AgTiO$_2$F [Ima2] by r2SCAN => enthalpy of formation -2.46 eV/atom
K6LiMg4AlSb2As4 [C222] by r2SCAN+rVV10 => D$_{calc}$ 3.06 g/cm3, energy relative to the most stable decomposition products 22 meV per atom, energy of cohesion 2.78 eV/atom
ordered Ba$_{0.75}$Sr$_{0.25}$Te [Pm-3m] by HSE06+D3 => volume per atom 39.9 A^3/atom
tricobalt boride (Co$_3$B) [I-4], (110) slab, slab: large by r2SCAN => ΔE_F* (r2SCAN) -0.61 eV
NaGdPd$_{14}$S$_{16}$(110) surface [C2] by r2SCAN => γ$_{surf}$ 0.78 J m⁻²
LaIr$_2$B$_2$(111) surface [Fddd] by r2SCAN => γ$_{surf}$ 1.45 J m⁻²
CsNdIr$_4$Si$_4$ [P4/mmm] by r2SCAN => minimum plasma energy ħω_p over all directions 1.42 eV, intraband plasma frequency maximised over crystal directions 3.49 eV, ω$_p$,a 3.49 eV, b-axis plasma frequency 3.49 eV, intraband plasma frequency for c-axis polarisation 1.42 eV, rms Fermi velocity 4.19 10⁵ m/s
bismuth selenide (Bi$_2$Se$_3$) [Pmmn] by r2SCAN+rVV10 (remark: the magnetic order is undecided) => largest atomic magnetic moment 0.26 μB, magnetic polarization J 0.01 T, Fermi-level spin polarization magnitude 40 %, energy gain of the FM state over the most stable alternative spin configuration 0.0 meV per magnetic atom
Co3Ge2 [R-3m] by r2SCAN => shear modulus 84 GPa, Young's modulus of elasticity 213 GPa
Hf$_{15}$Ga$_5$Sn$_4$ [Cmcm] by r2SCAN => bulk elastic modulus 125 GPa
GeNCl [R3m] by r2SCAN+rVV10 => net spin moment 0.00 μB per atom
MgGeTeO$_6$ [P-31c] by r2SCAN+rVV10 => interband spacing to the next-higher band at the electron band edge 1.22 eV, minimum splitting between the top two valence bands near the VBM 0.00 eV, hole effective mass in the lightest direction 2.25 m_e, largest principal effective mass of holes 14.39 m_e, splitting between the spin-up and spin-down valence band maxima 0.00 eV, energy separation to the next band at the valence band maximum 0.13 eV
ordered Mg$_{0.8}$Cd$_{0.2}$Te [I-4] by r2SCAN => D$_{calc}$ 4.13 g/cm3, energy relative to the most stable decomposition products 2 meV per atom, energy of cohesion 2.89 eV/atom
NbTc$_2$Si [P4$_2$/n] by PBEsol => D$_{calc}$ 8.96 g/cm3, energy relative to the most stable decomposition products 152 meV per atom, DOS at the Fermi level 0.77 per eV per atom
Ni$_3$Al$_2$Si$_3$(0001) surface [R3m], no spin by r2SCAN => γ$_{surf}$ 1.35 J m⁻²
CuPt-ordered GaAs$_{0.5}$P$_{0.5}$ [R3m] by the study of doping limits (r2SCAN, against HSE06's band edges) => E$_{CBM}$ − E$_{pin}$ for n-type doping 0.00 eV, p-type pinning level E$_{pin}$ − E$_{VBM}$ -0.78 eV
vanadium antimonate (VSbO$_4$) [P2$_1$/c] by r2SCAN+rVV10 => enthalpy of formation -2.10 eV/atom
Y2AlC [P63/mmc] by r2SCAN => bulk elastic modulus 71 GPa
BiGa$_2$O$_3$F$_3$ [P31m] by r2SCAN+rVV10 => energy cost of exfoliation per unit area (ΔE$_{exf}$) 66.5 meV/Å^2
alpha-quartz silica(01-11) surface by r2SCAN => γ$_{surf}$ 1.26 J m⁻² [lab value: SiO2 (quartz, P3121): mean surface energy = 0.78 J/m² (powder)]
SrThSc$_2$IrGeN(001) surface [P4/nmm] by r2SCAN => γ$_{surf}$ 0.40 J m⁻²
ReB2-type WB2 [P63/mmc], (21-30) surface by r2SCAN => γ$_{surf}$ 3.62 J m⁻²
(NO$_2$)$_8$Ag(PF$_6$)$_7$F$_6$ [Cmmm] by HSE06+D3 => calculated energy gap 3.44 eV
Co$_3$IrB$_4$ [Pm] by r2SCAN => enthalpy of formation -0.22 eV/atom
K$_5$SbH$_3$I [P4mm] by r2SCAN+rVV10 => net spin moment 0.00 μB per atom
ThOs$_2$P$_2$ [Pnma] by HSE06 => calculated energy gap 0.62 eV
ZrFe$_3$(11-26) surface [R-3m] by r2SCAN => γ$_{surf}$ 2.39 J m⁻²
Zn15GeSe16 [I-43m] by HSE06 => enthalpy of formation -0.80 eV/atom
Hf$_2$Zr$_7$InC$_8$Sb [R3m] by r2SCAN => D$_{calc}$ 7.92 g/cm3, energy relative to the most stable decomposition products 37 meV per atom, energy of cohesion 7.15 eV/atom, DOS at the Fermi level 0.30 per eV per atom
CaHfN$_2$ [R-3m] by r2SCAN => volume per atom 13.0 A^3/atom
Hf2TlB3 [P-3m1] by r2SCAN => net spin moment 0.00 μB per atom
MoHg$_7$P$_{13}$ [P-3] by r2SCAN+rVV10 (remark: the magnetic order is undecided) => largest atomic magnetic moment 1.94 μB, magnetic polarization J 0.08 T, energy gain of the FM state over the most stable alternative spin configuration 0.0 meV per magnetic atom